Simulation summary

| Compound | Space group | Theory | Result | experimental value |
|---|---|---|---|---|
| Cs2AgLuCl6 | Fm-3m | DFT (r2SCAN) | bulk modulus B 29 GPa | - |
| Tl2BiSbTe4 | R-3m | hybrid DFT (HSE06) | theoretical Eg 0.5 eV | - |
| NaH6AsO6 | R3 | r2SCAN+rVV10 | volumetric mass density 2.95 g/cm³; energy above the convex hull of competing phases 16 meV per atom; energy of cohesion 3.80 eV atom⁻¹ | NaH6AsO6 (orthorhombic, P212121): density 2.309 g/cm³ |
| Co3VO6 | R3 | r2SCAN+U | heat of formation -1.6 eV atom⁻¹ | - |
| NaSrAs | F-43m | DFT (r2SCAN) | net spin moment 0.0 μB per atom | - |
| NiGeTeO6 | R3 | DFT (r2SCAN) | shear modulus G 108 GPa; Young's modulus E 265 GPa | - |
| Sr2ZrCl8 | P21/c | r2SCAN+rVV10 | volumetric mass density 2.96 g/cm³; energy above the convex hull of competing phases 68 meV per atom; energy of cohesion 4.37 eV atom⁻¹ | - |
| TmIrPt | Imma | DFT-PBE | average volume per atom 18 Å^3/atom | - |